Computed values

CrMoN2 (P4/mmm), at 3 GPa | HSE06 (remark: doubtful: the run may have ended in a false, metastable or unconverged electronic or spin state) | largest local spin magnetic moment μ_spin 2.704 μB